Calculated properties

With r2SCAN+rVV10, we obtain for Hf₂Na₂Te₆U in C2/m, No. 12 a shortest Hf–Te distance of 2.91 Å, a shortest U–Te distance of 3.10 Å and a shortest Na–Te distance of 3.14 Å.
With r2SCAN meta-GGA, we obtain for Cu₃La₄Ni in Pm, No. 6 a dNN(Cu–Cu) of 2.60 Å, a shortest Ni–Cu distance of 2.63 Å, a shortest La–Ni distance of 2.87 Å and a shortest La–Cu distance of 2.89 Å.
With r2SCAN meta-GGA, we obtain for BLaMg in Cmcm, No. 63 a dNN(B–B) of 1.67 Å, a shortest La–B distance of 2.81 Å and a dNN(Mg–Mg) of 3.06 Å.
Calculations on Al₁₂Pt₆Sr in R3̄m, No. 166 with r2SCAN meta-GGA yield a shortest Pt–Al distance of 2.51 Å and a shortest Sr–Al distance of 3.26 Å.